First-principles data

Compound  System  Functional  Remark  Insertion energy per H into the vacancy from H2 gas, empty charge state 0, filled charge state +1, E_F = CBM (negative means favourable) [eV]  Insertion energy per H into the vacancy from H2 gas, empty charge state +2, filled charge state +1, E_F = CBM (negative means favourable) [eV]
one hydrogen atom at an oxygen vacancy site in amorphous InGaZnO4 with a low density of 5.53 g/cm³  3-site average, local environment 1 Ga + 2 Zn  DFT-HSE06  a learned potential made the glass; not checked against measurements  -0.54  -0.34